Calculated properties

Within DD-PBE0 on HSE06 geometries, the O_C–Be_C pair in cubic diamond (carbon) (charge +1, spin 1/2, about Cs symmetry, nucleus: Be with 3 C at 1.63 to 1.75 Å and 1 O at 1.64 Å, part of the defect, 1.75 Å from the atom with the most spin) is found to have an isotropic ⁹Be hyperfine coupling a of 2.65 MHz, an axial ⁹Be hyperfine coupling b (A∥ = a + 2b) of -3.69 MHz, a quadrupole coupling eQVzz/h of ⁹Be of -1.98 MHz and a net spin on the atom (in its Voronoi cell) of 0.110 electrons.

A Be_Ga center in beta-gallium oxide (charge +1, spin 1, on the Ga site with 4 O at a mean 1.84 Å, about C1 symmetry, nucleus: Be with 4 O at 1.59 to 1.79 Å, part of the defect, 1.79 Å from the atom with the most spin) was studied in DD-PBE0 on HSE06 geometries (remark: a lower, rearranged state exists), where its isotropic ⁹Be hyperfine coupling a equals 3.06 MHz, its axial ⁹Be hyperfine coupling b (A∥ = a + 2b) equals 0.64 MHz, its quadrupole coupling eQVzz/h of ⁹Be equals -0.97 MHz and its net spin on the atom (in its Voronoi cell) equals -0.013 electrons.

The Zn_Ga–Be_Ga pair in gallium nitride (GaN) (charge -1, spin 1/2, about C1 symmetry, nucleus: Be with 4 N at 1.80 to 1.83 Å, part of the defect, 1.81 Å from the atom with the most spin) was studied in r2SCAN on HSE06 geometries, where its isotropic ⁹Be hyperfine coupling a equals 4.26 MHz, its axial ⁹Be hyperfine coupling b (A∥ = a + 2b) equals -0.80 MHz, its quadrupole coupling eQVzz/h of ⁹Be equals 0.25 MHz and its net spin on the atom (in its Voronoi cell) equals -0.005 electrons.

A Be_Al center in alpha-alumina (R-3c) (charge +2, spin 3/2, about C3 symmetry, nucleus: Be with 3 O at 1.58 Å, part of the defect, 2.84 Å from the atom with the most spin) was studied in DD-PBE0 on HSE06 geometries, where its isotropic ⁹Be hyperfine coupling a equals 0.25 MHz, its axial ⁹Be hyperfine coupling b (A∥ = a + 2b) equals -0.20 MHz, its quadrupole coupling eQVzz/h of ⁹Be equals 2.19 MHz and its net spin on the atom (in its Voronoi cell) equals -0.005 electrons.